Calculated properties

Task: estimate the r2SCAN result for C on As's site next to a vacancy of As in zinc-blende GaAs [F-43m] (charge 0) (remark: such values missed their lab check; one k-point can split like atoms by about 0.3 eV).
Answer: initial-state chemical shift of the arsenic 3d binding energy for one atom 3.2 Å from the centre of the defect, referenced to the perfect lattice 0.03 eV, initial-state chemical shift of the arsenic 3d binding energy for one atom 4.4 Å from the centre of the defect, referenced to the perfect lattice -0.11 eV, initial-state chemical shift of the arsenic 3d binding energy for one atom 4.5 Å from the centre of the defect, referenced to the perfect lattice 0.17 eV, initial-state chemical shift of the arsenic 3d binding energy for one atom 5.1 Å from the centre of the defect, referenced to the perfect lattice 0.07 eV, initial-state As 3d core-level shift (CLS) in binding energy vs. pristine bulk, mean over 4 atoms 5.2 Å from the defect centre -0.09 eV and initial-state chemical shift of the arsenic 3d binding energy for one atom 5.4 Å from the centre of the defect, referenced to the perfect lattice 0.17 eV

Q: What does HSE06 on r2SCAN geometries give for a Zn atom (bonded to 4 O at 1.89 to 2.02 Å) in a-In–Ga–Zn–O with cation ratio In:Ga:Zn = 1:3:2 (defect-free, quenched sample 4) (remark: such values missed their lab check; a learned potential made the glass)?
A: The C_Q (e²qQ/h) of ⁶⁷Zn is -24.7 MHz.

Q: What does r2SCAN+rVV10 give for the antipolar Pbca phase of Hf0.5Zr0.5O2 with Ca substituted on 3.12% of the cation sites and 1.56% of the O sites vacant for charge compensation (clamped to the polar phase's (001) plane at +1% biaxial strain, in its own lowest orientation, one quasi-random Zr16Hf15CaO63 cell) (remark: not checked against measurements)?
A: The short lattice constant of the pseudocubic cell is 4.988 Å, the pseudocubic lattice parameter b_pc, with a_pc ≤ b_pc ≤ c_pc is 5.095 Å and the longest pseudocubic lattice parameter is 5.306 Å.

Task: estimate the HSE06 (relaxed in HSE06) result for V_O defect in amorphous InGaZnO4 with a low density of 5.24 g/cm³ (mean over sites) (remark: a learned potential made the glass; not checked against measurements; the RPA puts such levels lower in energy).
Answer: transition level ε(+2/0) measured down from the CBM 0.26 eV, thermodynamic transition level ε(+2/0) measured downwards from the CBM, after any downhill hop in each charge state 0.13 eV and +2/0 thermodynamic charge-state transition level below the conduction band minimum, one site for both charges 0.31 eV

Task: estimate the HSE06+rVV10 on r2SCAN+rVV10 geometries result for isolated Mo atom on a suspended pristine 1H-WSe2 monolayer (remark: not checked against measurements; a trap on the path costs more to leave; assumes that the spin changes freely).
Answer: out-of-plane migration barrier through the layer from the landing site 1.40 eV

Task: estimate the ωB97M-V//ωB97X-D3(BJ) result for gaseous W(OMe) (name: methoxotungsten).
Answer: W 6s character of the excess-electron orbital in the relaxed anion 81 %, W 5d character of the excess-electron orbital in the relaxed anion 5 %, excess-electron orbital weight outside the occupied free-atom shells (relaxed anion) 12 % and RMS radius of the excess-electron orbital in the relaxed anion 2.4 Å

Q: What does ωB97X-D3(BJ) give for gaseous ZnEt(OiPr)⁺ (doublet, cation of: ethyl(isopropoxo)zinc)?
A: The charge on the Zn atom from Hirshfeld population analysis (HPA) is 0.64 e, the net Hirshfeld charge on the Et ligand is -0.04 e, the net Hirshfeld charge on the OiPr ligand is 0.40 e, the Hirshfeld spin density on Zn is 0.03, the Hirshfeld spin density on the ethyl group is -0.01 and the OiPr spin population (Hirshfeld) is 0.98.

Q: What does r2SCAN on r2SCAN+rVV10 geometries give for a free-standing (110) film of 16 cation layers cut from zinc blende (F-43m) AlN (indexed on a 4.4 × 4.4 × 4.4 Å cell, bare) (remark: not checked against measurements)?
A: The surface energy per unit area (mean of both faces) is 2.5 J m⁻², the excess energy over wurtzite bulk (P63mc) is 315.5 meV per cation, the energy of the crystal that it was cut from relative to the bulk wurtzite (P63mc) phase is 48.1 meV per cation and the absolute difference in E_vac between the top and bottom surfaces is 0.01 eV.

Q: What does ωB97M(2)//PBE0-D3(BJ) give for the gas-phase reaction SiH3I → SiH2 + HI?
A: The heat of reaction at 298 K (ΔH, negative if exothermic) is 303.0 kJ mol⁻¹.

Task: estimate the CCSD(T)//ωB97X-D3(BJ) result for the vapor-phase conversion of RhCl3 and SiCl3 into RhCl2 and SiCl4 by an abstraction mechanism (remark: the same calculation in ωB97M-V missed its lab check on transition metals' reaction enthalpies; a ground state's spin is unsure; a large T1 diagnostic).
Answer: heat of reaction ΔH at 298 K -256.7 kJ mol⁻¹

Task: estimate the PBEsol result for Y2CuGe6 [Amm2, No. 38] (r2SCAN structure, axes b < a < c).
Answer: average Fermi velocity 7.31 ×10⁵ m/s

Q: What does r2SCAN ΔSCF on HSE06 geometries give for an O atom (bonded to 2 Si at 1.61 to 1.68 Å with an angle of 148°; 3.4 Å from the defect's centre; 0.5 Å into the amorphous SiO2 from the interface) at a Si dangling bond (backed by three Si, a centre of the Pb family) (charge -1; 0.6 Å into the Si from the interface) in a stack of nitrided SiO2/Si(110) (remark: atoms' shifts narrowly missed their lab check; one small model of the interface)?
A: The O 1s chemical shift from the average binding energy in the bulk-like region of the amorphous SiO2 in the absence of the defect is -1.23 eV.

Task: estimate the r2SCAN+rVV10 result for the reaction HfCl4 → HfCl3* + Cl* at a full inhibitor layer of ethanol (bound by EtOH → C2H5O* + ½ H2; 5.7 per nm²), less one molecule per cell, on bare Ru(0001) (1.57 nm² cell) (remark: an unconfirmed saddle; the inhibitors move aside, over an unknown barrier).
Answer: Hf–Cl distance between the reacting atoms in the transition state 3.17 Å, Hf–Ru distance between the reacting atoms in the transition state 2.59 Å and Cl–Ru distance between the reacting atoms in the transition state 3.28 Å

Q: What does PBEsol give for Al_3 cluster on TiN(111) with O at 100% of the next-layer N sites (unreacted with the surface) (remark: the same calculation in r2SCAN+rVV10 missed its lab check; an idealized termination)?
A: The energy of the heaped or upright form less the flat-lying form is 0.60 eV.

Q: What does HSE06 give for Au on C's site in C [Fd-3m] (in its lowest form at each charge) (remark: the spin is unsure)?
A: The lowest principal elastic dipole moment at charge -1 and E_F = E_v (positive sign: defect expands the lattice) is 41.6 eV, the P_2 (principal elastic dipole components ordered P_1 ≤ P_2 ≤ P_3, positive = expansive), q = -1, E_F = E_VBM is 41.6 eV and the highest elastic dipole principal value for the defect with charge -1, Fermi level at the top of the valence band (expansion positive) is 56.3 eV.

Task: estimate the DD-PBE0 result for N on O's site in amorphous In-Ga oxide (In:Ga = 1:1) (at an O site originally bonded to Ga at 1.82 Å, Ga at 2.01 Å, In at 2.16 Å, In at 2.20 Å) (remark: a learned potential made the glass; not checked against measurements, and a related check on crystals missed; a single hole may be bound too weakly; one site in one model; includes a lasting rearrangement of the glass).
Answer: transition level ε(0/-1) measured down from the CBM 1.07 eV and acceptor ionization energy (0/-1) 2.43 eV

Q: What does DD-r2SCAN + one-dimensional multiphonon theory with HSE06 coupling give for C on Si's site next to a vacancy of Si in diamond cubic Si [Fd-3m] (net spin 1 μB at charge -1 and 0 μB at charge -2) (remark: the spin is unsure; a lower electronic state was found; such values missed their lab check badly, and real capture can be far faster)?
A: The direct NMP electron capture cross section, 300 K, charge state -1 is 1e-16 cm².

Task: estimate the HSE06 result for Sb on Si's site in alpha-quartz SiO2 [P3221] (with the pure elements as reservoirs) (remark: not checked against measurements).
Answer: defect formation energy E^f for a mid-gap Fermi level 7.21 eV, most stable charge state with the Fermi level at midgap 0.00 e, E_f(q = +1, E_F = E_VBM) 3.58 eV, E_f(q = 0, E_F = E_VBM) 7.21 eV and E_f(q = -1, E_F = E_VBM) 11.17 eV

Task: estimate the rev-vdW-DF2 result for Ni in place of one Si atom 0.6 Å below the Ni-terminated δ-Ni2Si(100) surface (axes b < a < c).
Answer: height of Ni relative to the top atomic plane of the clean surface -1.19 Å, Ni displacement from the ideal lattice site 0.59 Å, interatomic distance between Ni and the closest other Ni 2.32 Å, Bader charge on Ni -0.06 e and largest shift in a host atom's position 0.16 Å

Q: What does scalar-relativistic r2SCAN give for an isolated pair of neutral F and Sr atoms (lowest electronic state found, classical scattering by the repulsive part of the potential, F striking Sr at rest, by laboratory energy) (remark: not checked against measurements)?
A: The nuclear stopping cross section at 122 eV is 98.6 eV Å², the nuclear stopping cross section at 365 eV is 179 eV Å², the nuclear stopping cross section at 1217 eV is 294 eV Å² and the nuclear stopping cross section at 3650 eV is 395 eV Å².

Q: What does r2SCAN+rVV10 give for hydroxylated monoclinic HfO2(-111) (2.3 terminal OH and 2.3 bridging OH per nm²) with adsorbed NH3 (coverage 0.76 per nm², intact)?
A: The minimum N-Hf distance between adsorbate N and surface Hf is 2.35 Å, the d_min(H···O) for N-H···O hydrogen bonds donated by the adsorbate is 1.91 Å and the largest N-H bond length change, adsorbed minus free molecule is 0.017 Å.

Task: estimate the r2SCAN result for O_i in GaAl7N8 [Cm, No. 8] (an ordered alloy).
Answer: shortest O–N separation, defect charge +1 1.38 Å and shortest O–Al separation, defect charge -2 1.78 Å

Task: estimate the ωB97M-V/SMD//B3LYP-D4 with 12 explicit outer waters plus a DLPNO-CCSD(T) correction found without them result for the aqueous equilibrium [Pd(NH3)(H2O)3]²⁺ ⇌ [Pd(NH3)(OH)(H2O)2]⁺ + H⁺ (remark: the same calculation in ωB97M-V/SMD missed its lab check; the method's mean absolute error on like measurements is 1.9 log units).
Answer: pKa value at 25 °C 0.3

Task: estimate the rev-vdW-DF2 result for the band of the antisymmetric Si-N stretch of NH bonded to two Si (mixed with the bend of NH bonded to two Si; one mode per cell) at the reacting site before the step N-H* + MoF6 → N-MoF5* + HF on β-Si3N4(0001) with 6.0 NH2/nm² and 6.0 NH/nm² (1.5 nm² cell) (remark: such values missed their lab check in r2SCAN+rVV10; less sure, as it couples to atoms that were held).
Answer: vibrational frequency in the harmonic approximation 926 cm-1

Q: What does PBEsol + Landauer transport give for the Σ31 (7-32)[11-2] symmetric tilt grain boundary in CsCl-type RhAl (remark: the same calculation in r2SCAN missed its lab check on pure metals' clean boundaries)?
A: The resistance–area product (RA) is 3.51 fΩ m², the mean electron reflection probability is 61.1 % and the G/A (Landauer) is 0.1740 ×10¹⁵ S/m².

Q: What does LC-ωPBE + transition-state theory with a kT/h prefactor give for a threefold-coordinated Si atom bonded to two O and one Si near the interface of SiO2 on Si0.75Ge0.25(110) strained to the in-plane lattice constant of Si (1.4 Å into the amorphous SiO2 from interface 1, total charge 0, reaction: Si• + H2 → Si-H + H) (remark: one path at one site in one model; the released atom ends up bonded, not free; the same calculation in HSE06 missed its lab check)?
A: The log10 of the ZPE-corrected forward rate constant in s⁻¹ at 125 °C is 4.2, the log10 of the ZPE-corrected forward rate constant in s⁻¹ at 400 °C is 8.0, the log10 of the reverse-reaction rate per second with zero-point vibrational energy correction, 125 °C is 5.7 and the log10 of the reverse-reaction rate per second with zero-point vibrational energy correction, 400 °C is 8.9.

Q: What does RPBE//rev-vdW-DF2 give for the (10-11) surface of NbSi2 [P6422, No. 181] (outer planes as cut: NbSi/Nb/NbSi/Si at depths of 0.0/0.6/1.2/1.7 Å) (remark: not checked against measurements)?
A: The surface energy per unit area (at mid-range chemical potentials) is 2.4 J m⁻².

Q: What does r2SCAN ΔSCF on r2SCAN+rVV10 geometries give for an O atom (in ClMoO2; bonded to Mo) of the adsorbed product of the step MoO2Cl2 → MoO2Cl* + Cl* on bare (110)-oriented surface of rutile-structured SnO2 (coverage 0.78 per nm²) (remark: its lab check passed, but had no case like this; the product may have lower forms; less sure, as electrons probably drifted into a level that the hole pulls down)?
A: The BE(O 1s) relative to E_vac of the surface prior to adsorption (single-line experimental calibration) is 537.56 eV, the ΔE_B(O 1s) relative to the substrate line is 0.62 eV and the O 1s XPS shift due to final-state effects, measured from the substrate's own peak is -0.32 eV.

Q: What does r2SCAN ΔSCF on HSE06 geometries give for a Si atom (bonded to 4 Si at 2.29 to 2.45 Å; 3.3 Å from the defect's centre; 2.6 Å into the Si from the interface) at an N dangling bond (backed by two Si) (charge -1; 0.3 Å into the amorphous Si3N4 from the interface) in a stack of (001)Si/Si3N4 structure (remark: atoms' shifts narrowly missed their lab check; one small model of the interface; the frozen core made Si's shifts 12% too large in test molecules)?
A: The Si 2p binding energy minus its mean over interior atoms of the silicon without the defect is -0.59 eV.

Task: estimate the ωB97M-V//ωB97X-D3(BJ) result for the gas-phase dissociation InCpMe2⁻ (rearranged) → InCpMe⁻ (rearranged) + CH3 (remark: not checked against measurements).
Answer: fragmentation energy at 0 K 1.27 eV

Task: estimate the rev-vdW-DF2 result for Cu(Me-amd) adsorbed on Cu(111) (Me-amd: N,N'-dimethylacetamidinate) (remark: this method missed its lab check on binding energies).
Answer: adsorption free energy in the harmonic approximation at 200 °C and 10 Pa -1.42 eV, adsorption free energy in the harmonic approximation at 300 °C and 10 Pa -1.10 eV and adsorption free energy in the harmonic approximation at 400 °C and 10 Pa -0.79 eV

Q: What does RPBE//rev-vdW-DF2 give for Ni(CO)4* → Ni(CO)3* + CO* on Al/Ni-terminated NiAl(110) with 22.4 Ni/nm² preadsorbed (0.94 nm² cell) (remark: it binds differently on the clean surface)?
A: The transition-state destabilization relative to the clean surface, both energies referenced to the gas (positive = less stable) is -1.72 eV.